First-principles data

KAgCrCl6 (space group C2, No. 5) | r2SCAN+U+rVV10 | calculated energy band gap 0.59 eV
Li2HfAsP (space group P3m1, No. 156) | HSE06 hybrid DFT | calculated energy band gap 0.00 eV